* CuI (copper(I) iodide) (F-43m, no. 216), under (111)[1-10] shear, all other stress components relaxed: r²SCAN lowest phonon frequency on a small supercell's q-grid at shear strain γ = 35% (zone-center acoustic modes omitted, negative for an unstable mode) 0.63 THz
* Cu (copper) (Fm-3m, no. 225), under (110)[001] shear, all other stress components relaxed: r²SCAN (remark: past the first instability in r2SCAN) lowest phonon frequency on a small supercell's q-grid at shear strain γ = 17.5% (zone-center acoustic modes omitted, negative for an unstable mode) 1.22 THz
* BeTe (beryllium telluride) (F-43m, no. 216), under (111)[-1-12] shear, all other stress components relaxed: r²SCAN lowest phonon frequency on a small supercell's q-grid at shear strain γ = 28% (zone-center acoustic modes omitted, negative for an unstable mode) 1.68 THz
* BaZrO₃ (barium zirconate) (Pm-3m, no. 221), cubic perovskite, [100] uniaxial-stress tensile loading, transverse and shear stresses relaxed: r²SCAN lowest normal-mode frequency of a small supercell at tensile strain ε = 2.5% (centre-of-mass translations omitted, negative for an unstable mode) 1.35 THz
* CaO (calcium oxide) (Fm-3m, no. 225), [100] tensile deformation with full transverse and shear relaxation: r²SCAN lowest normal-mode frequency of a small supercell at tensile strain ε = 5% (centre-of-mass translations omitted, negative for an unstable mode) 4.47 THz, lowest normal-mode frequency of a small supercell at tensile strain ε = 7.5% (centre-of-mass translations omitted, negative for an unstable mode) 2.21 THz
* LiF (lithium fluoride) (Fm-3m, no. 225), under (001)[110] shear, all other stress components relaxed: r²SCAN lowest phonon frequency on a small supercell's q-grid at shear strain γ = 21% (zone-center acoustic modes omitted, negative for an unstable mode) 3.27 THz
* GaSb (gallium antimonide) (F-43m, no. 216), under (001)[110] shear, all other stress components relaxed: r²SCAN lowest phonon frequency on a small supercell's q-grid at shear strain γ = 24.5% (zone-center acoustic modes omitted, negative for an unstable mode) 1.49 THz
* Co (cobalt) (P6₃/mmc, no. 194), [0001] tensile deformation with full transverse and shear relaxation: GGA-PBEsol lowest normal-mode frequency of a small supercell at tensile strain ε = 7.5% (centre-of-mass translations omitted, negative for an unstable mode) 2.52 THz, lowest normal-mode frequency of a small supercell at tensile strain ε = 10% (centre-of-mass translations omitted, negative for an unstable mode) 0.90 THz